Simulation summary

r²SCAN gives Ni substituting for Al at the Σ7 (321)[-111] symmetric tilt grain boundary in CsCl-type RuAl (substituting for Al 2.3 Å from the boundary plane, one solute atom per 1.00 nm²) (remark: not checked against measurements) a segregation energy relative to a substitutional site in bulk RuAl (negative = favorable segregation) of -0.14 eV.